| Formula | Case | Theory | Remark | Outgoing kinetic energy of the scattered bromine projectile [eV] | Retained energy fraction of reflected Br [%] |
|---|---|---|---|---|---|
| bare monoclinic HfO₂(-111) slab | one impact of a neutral 25 eV Br atom, 0° incidence, aim 0.1 Å from the highest Hf atom, line of flight 1.69 Å from O at 0 Å and 0.10 Å from Hf at −0.9 Å relative to the top, T_slab = 0 K | PBEsol molecular dynamics | not checked against measurements; one trajectory, not a mean | 3.40 | 13.6 |